Simulation summary

DFT-HSE06 run on In3Se4(110) surface (C2/m), 3.8 Å film (remark: doubtful: a missing or small moment may come from starting with too little spin, or none) finished: density of states within about 0.2 eV of the Fermi energy = 0.793 states/eV per atom
HISS run on CsKZnSn (P2_1/m), neutral Sn antisite on the Zn site, 32-atom cell finished: calculated widest gap in the density of states around E_F = 0.672 eV, calculated occupied-unoccupied gap = 0.672 eV